Simulation summary

We ran r2SCAN+rVV10 on Hf(OMe)4 adsorbed on bare Ru(0001) (coverage 0.99 per nm², intact) and found that its shortest Hf_ads–Ru_surf bond distance is 2.60 Å, its shortest O_ads–Ru_surf bond distance is 2.14 Å, its maximum change in Hf–O bond length upon adsorption is 0.195 Å and its maximum change in C–O bond length upon adsorption is 0.025 Å. When a free-standing ZrO2 slab (parent phase: polar orthorhombic Pca21, orientation: (101), cation layers: 8) (polar axis c, at -3% biaxial strain, with 1 × (OH⁻ added on the positive face and H⁺ added on the negative face) per 35 Å² cell) is calculated with r2SCAN+rVV10 (remark: not checked against measurements), the average Bader charge on the cations of cation plane 1, counting from the surface with positive polarization charge is 2.61 e, the average Bader charge on the cations of cation plane 2, counting from the surface with positive polarization charge is 2.65 e, the average Bader charge on the cations of cation plane 3, counting from the surface with positive polarization charge is 2.68 e, the average Bader charge on the cations of cation plane 4, counting from the surface with positive polarization charge is 2.67 e, the average Bader charge on the cations of cation plane 5, counting from the surface with positive polarization charge is 2.67 e and the average Bader charge on the cations of cation plane 6, counting from the surface with positive polarization charge is 2.67 e. When F on O's site in amorphous In-Ga-Zn oxide (In:Ga:Zn = 3:1:1) (at an O site originally bonded to In at 2.06 Å, In at 2.06 Å, In at 2.17 Å, Fermi level at the conduction band minimum, against ½F2 and ½O2) is calculated with r2SCAN (remark: a learned potential made the glass; not checked against measurements; one site in one model), the energy required to form the defect in charge state +1 is -1.34 eV. When tetragonal C2La (I4/mmm) (r2SCAN structure) is calculated with r2SCAN with spin–orbit coupling, the average Fermi velocity is 8.51 ×10⁵ m/s. We ran HSE06 on an O atom (bonded to 2 Ga at 1.86 to 1.96 Å and 1 Zn at 1.93 Å; 3.1 Å from the defect's centre; 3.4 Å into the amorphous InGaZnO4 from the interface) at an O vacancy with added 2 F (charge 0; 2.9 Å into the amorphous InGaZnO4 from the interface) in a stack of amorphous SiO2 on amorphous InGaZnO4 (model 2) (remark: one small model of the interface; includes a wider rearrangement of the stack) and found that its O IAO charge (ground state) is -0.95 e. We ran PW6B95-D3(BJ)//ωB97X-D3(BJ) on the protonolysis reaction Co(CH2CHCH2)(CO)3(g) + HCOOH(g) → Co(HCOO)(CO)3(g) + CH3CHCH2(g) (remark: the same calculation in ωB97M-V missed its lab check on transition metals' reaction enthalpies) and found that its enthalpy change of the reaction at 298 K is -38.2 kJ mol⁻¹. We ran r2SCAN+rVV10 on one Ru atom on free-standing monolayer 1T-SnS2 with one S vacancy in the upper face (at the transition state for passing through) and found that its h above the central plane of the sheet is 0.57 Å, its Bader effective charge of Ru, positive for electron loss is 0.01 e, its μ_Ru (Hirshfeld) is 0.00 μ_B, its total spin magnetic moment is 0 μ_B, its shortest Ru–S distance d_min is 2.21 Å and its shortest Ru–Sn distance d_min is 2.51 Å. We ran rev-vdW-DF2 on CH3CH2CH2C adspecies on the Si termination of NbSi2(10-12) (remark: this method missed its lab check) and found that its reaction energy of formation from gaseous CH4 and gaseous H2 is 2.43 eV. We ran HSE06 ΔSCF on r2SCAN geometries on an O atom (neighbours Ga at 1.84 Å (which has 4 O), Ga at 1.86 Å (4 O), Zn at 2.07 Å (5 O); H at 2.27 Å; 2.27 Å from the defect) at interstitial H (charge -1; as H on metal; nearest metals In at 1.8 Å, Ga at 1.9 Å, Ga at 2.5 Å, Ga at 2.8 Å and In at 3.8 Å) in InGaZnO4 quenched into the amorphous state at 3 K ps⁻¹ (remark: not checked against measurements; a learned potential made the glass; usually not the lowest form at this charge; includes a lasting rearrangement of the glass; without the cell's charged background, about 0.2 eV higher per unit of positive charge) and found that its ΔEB(O 1s) with respect to the pristine-film O average is -0.09 eV. We ran r2SCAN on a N–N defect pair (N(i)–N(i)) in monoclinic HfO2 (P2_1/c) (charge +2, on the O site with 3 Hf at 2.04 to 2.14 Å, atom: N with 1 N at 1.22 Å, 1 O at 1.36 Å and 3 Hf at 2.30 to 2.95 Å, part of the defect) and found that its N Bader charge q (ground state) is 0.10 e. When the hcp-Ti(0001)/fcc-Al(111) heterointerface (listed from the bottom up, strained by up to 2%, close-packed rows parallel) is calculated with r2SCAN + Landauer transport (remark: this method missed its lab check; an idealized interface), the resistance-area product is 3.39 fΩ m², the mean probability of electron backscattering into the lower Ti for incidence from that side is 67.9 %, the electron reflection coefficient R (mean), top Al side incidence is 83.4 % and the Landauer G/A is 0.2230 ×10¹⁵ S/m². When polar orthorhombic (Pca21) Hf0.5Zr0.5O2 with Sc on 12.5% of the cation sites and compensating vacancies on 3.12% of the O sites ((001) film at 0% biaxial strain, one quasi-random Hf14Zr14Sc4O62 cell, single domain, axis 1 the long one and 3 along the polarization as counted from fluorite) is calculated with LDA (remark: not checked against measurements; the polar phase is strongly distorted), the elastic stiffness coefficient c44 (Voigt notation) is 66 GPa, the elastic stiffness coefficient c55 (Voigt notation) is 58 GPa and the elastic stiffness coefficient c66 (Voigt notation) is 93 GPa. We ran ωB97M-V/SMD//B3LYP-D4 with 12 explicit outer waters on the aqueous equilibrium [MoOF3(OH)(H2O)] ⇌ [MoO2F3(H2O)]⁻ + H⁺ (remark: this method missed its lab check; the method's mean absolute error on like measurements is 1.6 log units; a species often fell apart among outer waters) and found that its acid ionization constant (pK_a) at 25 °C is -9.2 and its standard Gibbs free energy of reaction at 25 °C is -52.6 kJ mol⁻¹. When off-center substitutional O at the Al site in Al3Zr (I4/mmm) (the 4c Al site, D023 structure) is calculated with RPBE (remark: not checked against measurements), the formation energy relative to the most stable O site in the extreme Al-rich limit, where a native defect has zero formation energy is 2.63 eV, the formation energy relative to the most stable O site in the extreme Zr-rich limit, where a native defect has zero formation energy is 1.06 eV and the E_f − E_f,min for O sites at mid-range chemical potentials is 1.47 eV. We ran ωB97M-V//r2SCAN+rVV10 with a CCSD(T) cluster correction on the reaction O-AlEt2* + H2O → O-AlEt(OH)* + C2H6 (co-reactant's ligand exchange; following O-H* + AlEt3 → O-AlEt2* + C2H6; the grafted Al is bonded to one O and one OH of the surface) on hydroxylated (101) surface of α-cristobalite SiO2, 4.9 OH nm⁻², all single silanols (1.63 nm² cell) (remark: r2SCAN+rVV10 missed its lab check on barriers) and found that its transition-state energy relative to the adsorbed state is 0.97 eV, its transition-state energy relative to the separated reactants is 0.02 eV and its reverse activation energy from the adsorbed products is 1.34 eV. We ran ωB97M-V//ωB97X-D3(BJ) on the gas-phase ion-pair formation e⁻ + InH2(NEtMe) → InH2⁻ + NEtMe⁺ (rearranged) + e⁻ (remark: not checked against measurements) and found that its 0 K thermochemical limit for the reaction is 6.50 eV. We ran ωB97M-V without VV10//ωB97X-D3(BJ) on gaseous RuH2F (name: fluorodihydridoruthenium) (remark: a species has a lower, rearranged form) and found that its dipole moment μ is 3.18 D. When an O atom (neighbours Ga at 1.82 Å (which has 4 O), Ga at 1.87 Å (5 O), Zn at 2.01 Å (5 O); 3.31 Å from the defect) at an O vacancy (charge +2; the missing O was bonded to 1 In, 1 Ga and 1 Zn; nearest metals In at 2.4 Å, Zn at 2.4 Å, Ga at 3.2 Å, Ga at 3.3 Å and In at 3.4 Å) in amorphous phase of In-Ga-Zn-O with 1:3:2 cation stoichiometry is calculated with LAK ΔSCF on r2SCAN geometries (remark: not checked against measurements; a learned potential made the glass; includes a lasting rearrangement of the glass; without the cell's charged background, about 0.2 eV higher per unit of positive charge), the ΔEB(O 1s) with respect to the pristine-film O average is -0.51 eV. We ran transition-state theory on ωB97M-V//r2SCAN+rVV10 on the reaction N-H* + Hf(NMe2)4 → N-Hf(NMe2)3* + HNMe2 (Hf(NMe2)4 = tetrakis(dimethylamido)hafnium) at a full inhibitor layer of butylamine (bound by BuNH2 → C4H11N*; 1.7 per nm²), less one molecule per cell, on amorphous Si3N4 surface with 4.3 NH2 nm⁻² and 4.3 NH nm⁻² (1.16 nm² cell, gas at 10 Pa) (remark: not checked against measurements; its edge-sharing tetrahedra may be unusually reactive; one patch of a glass that a learned potential made; the slab has a lower form; with estimated vibrations) and found that its base-10 logarithm of the per-site net rate in s⁻¹ at 150 °C, assuming no competing reactions is 4.1, its base-10 logarithm of the per-site net rate in s⁻¹ at 250 °C, assuming no competing reactions is 4.1 and its base-10 logarithm of the per-site net rate in s⁻¹ at 350 °C, assuming no competing reactions is 3.5. When Ru solute in NW (Pm-3m) (rich limits set by the pure elements or spontaneous vacancies, ignoring other compounds) is calculated with optB86b-vdW on r2SCAN geometries (remark: not checked against measurements; this route is in doubt), the equilibrium activation energy for diffusion by the interstitial mechanism, relative to its most stable site (W-rich limit) is 5.11 eV and the equilibrium activation energy for diffusion by the interstitial mechanism, relative to its most stable site (N-rich limit) is 6.19 eV. When O-site vacancy in 2:1 Ga:Zn amorphous oxide (cation atomic ratio) is calculated with HSE06 (remark: a learned potential made the glass; not checked against measurements; the RPA puts such levels lower in energy), the transition energy E(+2/0), standard deviation over sites is 0.30 eV, the site-to-site variation (standard deviation) of the +2/0 level, after any energetically favorable hop at each charge is 0.35 eV and the std. dev. over sites of the (+2/0) charge-state transition level, both charges at a fixed site is 0.29 eV. We ran PBEsol on r2SCAN geometries on vacancy-mediated Cu diffusion in Si2Ta (P6_222) (on Ta's site, paired with a vacancy of Ta, rich limits set by the pure elements or spontaneous vacancies, ignoring other compounds) (remark: the same calculation in r2SCAN missed its lab check; an upper bound; diffusion in real samples may be far faster) and found that its diffusion activation energy at the equilibrium vacancy concentration under Ta-rich conditions is 8.55 eV and its diffusion activation energy at the equilibrium vacancy concentration under Si-rich conditions is 6.80 eV. When the reaction Mo((CH3)3CN)2(N(CH3)2)2(NH3)* → Mo((CH3)3CN)2(N(CH3)2)(NH3)* + N(CH3)2* on Mo/N-terminated β-Mo2N(001) is calculated with optB88-vdW//rev-vdW-DF2 (remark: the same calculation in rev-vdW-DF2 missed its lab check; the program warned about an electronic state), the activation energy from the adsorbed reactant is 0.76 eV. We ran HSE06 on r2SCAN+rVV10 geometries on monoclinic (P21/c) Hf0.5Zr0.5O2 with La on 3.12% of the cation sites, Al on 3.12% of the cation sites and compensating vacancies on 1.56% of the O sites (stress-free, one quasi-random Hf15Zr15LaAlO63 cell) (remark: not checked against measurements) and found that its highest occupied state relative to that of the ferroelectric Pca2_1 phase (anion alignment) is 0.05 eV and its conduction-band-minimum shift from the polar Pca21 phase's value, anion-aligned is -0.05 eV. We ran r2SCAN with spin–orbit coupling on AuLi2Sn (F-43m) (r2SCAN structure) and found that its areal ballistic conductance for transport normal to the (001) plane is 0.596 ×10¹⁵ S/m², its areal ballistic conductance for transport normal to the (110) plane is 0.599 ×10¹⁵ S/m² and its areal ballistic conductance for transport normal to the (111) plane is 0.616 ×10¹⁵ S/m². When Pca2₁ Hf0.5Zr0.5O2 with 6.25% La on cation sites, compensated by vacancies on 1.56% of O sites (stress-free, one quasi-random Hf15Zr15La2O63 cell, uniform polarization reversal through the tetragonal structure) is calculated with r2SCAN (remark: not checked against measurements; the tetragonal structure is distorted), the transition-state energy for polarization switching, relative to the initial polar state is 55.0 meV per formula unit, the energy offset of the reversed-polarization state from the starting state, without dopant migration is 42.7 meV per formula unit and the c-axis spontaneous polarization, half the polarization change on switching is 45.5 μC/cm². When the band of the Si-H stretch of SiH bonded to three Si (3 modes per cell) at the reacting site after the step SiH2Cl2(g) → SiHCl2* + H* (at two bonded surface atoms (bare Si and bare Si)) on otherwise hydrogen-terminated Si(110) surface (1.3 nm² cell) is calculated with PBEsol (remark: not checked against measurements; the product may have lower forms; rough, from few k-points), the IR intensity per cell summed over both in-plane directions is 160 km/mol. We ran PBEsol on the asymmetric 22.6° grain boundary (13 -11 3)/(7 13 -9) (Σ13) in fluorite NiSi2 (remark: not checked against measurements) and found that its EGB is 0.97 J/m2. When the gas-phase dissociation GeCl3(NH2)⁻ → GeCl2(NH2)⁻ + Cl is calculated with ωB97M-V//ωB97X-D3(BJ) (remark: not checked against measurements), the 0 K dissociation energy is 2.18 eV. When the reaction MoOCl4 → MoOCl3* + Cl* at a full inhibitor layer of butylphosphonic acid (bound by BuPO3H2 → PC4H10O3* + ½ H2; 5.9 per nm²), less one molecule per cell, on bare (110) face of molybdenum (1.54 nm² cell, gas at 10 Pa) is calculated with transition-state theory on r2SCAN+rVV10 (remark: not checked against measurements; each molecule is taken to wait as the bound ion; from a constrained structure, not a true saddle; the adsorbed precursor is ionized, so this holds only at about one per cell; the inhibitors move aside, over an unknown barrier; the reference layer relaxed to a lower form; the top may be a constrained point on the way into the layer; with estimated vibrations), the Arrhenius activation energy for reaction from the adsorbed state (400 °C) is 1.67 eV, the log10 of the forward prefactor in s⁻¹ at 400 °C, with the adsorbed state as the initial state is 12.2, the log10 of the forward rate constant from the adsorbed state (s⁻¹) at 400 °C is -0.3 and the log10 of the forward turnover frequency in s⁻¹ at 400 °C, neglecting the reverse reaction is -0.3. When [TiOCl2(OH)(H2O)2]− in water (octahedral, singlet) is calculated with B3LYP-D4/C-PCM with 12 explicit outer waters, the average bond distance r(Ti–Cl) is 2.481 Å, the mean Ti–oxo bond distance is 1.657 Å, the mean Ti–OH bond distance is 1.873 Å, the average Ti–Ow bond distance is 2.373 Å, the number of solute–outer water hydrogen bonds with the solute as donor is 5 and the number of hydrogen bonds donated to the solute by outer-shell water molecules is 7. We ran r2SCAN on S-for-Si substitution at the β-Si3N4(0001)/Si-terminated CoSi2(111) CSL interface (substituting for Si 0.7 Å from the interface plane, one solute atom per 0.49 nm², matched at 4:1 surface cells, rotated by 0°, Si3N4 strained by -1.2% and -1.2%) (remark: not checked against measurements; an idealized interface, with no sites tried inside the Si3N4) and found that its ΔE_seg from a substitutional site in bulk CoSi2 (negative = attractive) is 0.84 eV.